DFT results

Mg8SnSiGe2 [I4/mmm]
functional: PET-OMat-S (machine-learned potential)
Hill-averaged shear modulus G_H: 35.06 GPa
Young's modulus E in the Hill approximation: 83.59 GPa
elastic stiffness c11: 94.43 GPa
elastic stiffness c12: 21.39 GPa
elastic stiffness c13: 20.78 GPa
elastic stiffness c33: 92.71 GPa

Zr2NbO6 [Immm]
functional: SevenNet-l3i5 (machine-learned potential)
Hill-averaged shear modulus G_H: 78.42 GPa
Young's modulus E in the Hill approximation: 214.2 GPa
Voigt-Reuss-Hill Poisson ratio ν_VRH: 0.365
longitudinal wave velocity of the polycrystalline aggregate: 7.776 km/s
aggregate shear-wave velocity V_S: 3.581 km/s
Debye temperature from elastic constants: 536.8 K